{"compound": "trigonal H6 Li2 O6 Pt1", "space_group": "P-3", "system": "(0001) plane strained biaxially by -1.5%", "method": "MACE-MPA-0+D3(BJ) (machine-learned potential)", "strain energy Es [meV atom⁻¹]": 1.216, "average in-plane stress (tensile positive) [GPa]": -1.812}
{"compound": "tetragonal Mo1 Nb1 Si4", "space_group": "P4/mmm", "method": "DFT (LDA)", "enthalpy of formation [eV/atom]": -0.58}